MACE-MPA-0 (machine-learned potential) gives MoRuSi (space group F-43m, cubic) a lowest optical phonon at the zone centre (negative if imaginary) of 250.9 cm⁻¹.